First-principles data

normal Si–Si bond plus one extra N atom near the interface of SiO2 with Si0.75Ge0.25(001) pseudomorphically strained to Si, 1.6 Å into the Si0.75Ge0.25 from interface 1 / TASK (remark: one site in one model; a metastable level in HSE06; its rebonding leaves an atom further out short of a bond; the same calculation in HSE06 missed its lab check) / (0/-1) charge transition level above the VBM of Si0.75Ge0.25: 0.30 eV